Computed values

At the r2SCAN level, magnesium cadmium zinc oxide (MgCd₂Zn₂O₅) (I4̄m2) (under biaxial strain of -1.6% in the (001) plane) shows a calculated energy band gap of 0.8 eV.
At the r2SCAN level, Fe7Sn (I4/mmm) (-3% uniaxial strain along [001]) shows a calculated energy band gap of 0.0 eV.
According to HSE06, La₂Pt₈NiPd intermetallic (P6/mmm) has a calculated energy band gap of 0.0 eV.
At the HSE06 level, In₄Ag₄Se₅S₃ (P1) (under biaxial strain of -1% in the (001) plane) shows a calculated energy band gap of 1.3 eV.
According to HSE06, hafnium cobalt carbide (Hf₂Co₆C) (Fm3̄m) has a calculated energy band gap of 0.0 eV.
At the r2SCAN level, magnesium aluminum selenide (MgAl₂Se₄) (P4̄2m) (ordered, space group P222) shows a calculated energy band gap of 2.7 eV.
According to PBEsol+DMFT, lanthanum iron silicide (LaFe₂Si) (P6₃/mmc) has a calculated energy band gap of 0.0 eV.
According to HSE06+D3, C4H12Br4FeAs (F-43m) has a calculated energy band gap of 3.2 eV.